First-principles data

amorphous Si3N4, surface groups: 4.3 NH2/nm² + 4.3 NH/nm², reaction Mo(CO)6 → MoC6O6(NH2)* (in which the surface's Si-N bond parts, with what it took from the surface in brackets) at a full inhibitor layer of methanesulfonic acid (bound by MeSO3H + NH2* → CH3SO3* + NH3; 3.4 per nm²), in-plane cell area 1.16 nm², pressure of the gas 10 Pa by transition-state theory on optB88-vdW//r²SCAN+rVV10 (remark: not checked against measurements; an unconfirmed saddle; its edge-sharing tetrahedra may be unusually reactive; one patch of a glass that a learned potential made; the product can fall back, so it assumes a further step that takes 1 s; the slab has a lower form; with estimated vibrations) → log10(net TOF / s⁻¹) at 150 °C, without competing reactions -21.4, log10(net TOF / s⁻¹) at 250 °C, without competing reactions -17.4, log10(net TOF / s⁻¹) at 350 °C, without competing reactions -15.9
amorphous SiO2 with 4.1 OH per nm², reaction APTES → C9H22NO3Si* + H* (by N-H scission, opening one of the surface's Si-O bonds; APTES = (3-aminopropyl)triethoxysilane), 1.45 nm² cell, gas at 10 Pa by transition-state theory on optB88-vdW//r²SCAN+rVV10 (remark: r2SCAN+rVV10 missed its lab check on sticking probabilities; a lower path may exist; one patch of a glass that a learned potential made; the product can fall back, so it assumes a further step that takes 1 s; the slab has a lower form; with estimated vibrations) → log10(net TOF / s⁻¹) at 150 °C, without competing reactions -6.7, log10(net TOF / s⁻¹) at 250 °C, without competing reactions -5.5, log10(net TOF / s⁻¹) at 350 °C, without competing reactions -6.5, log10(net TOF / s⁻¹) at 450 °C, without competing reactions -8.0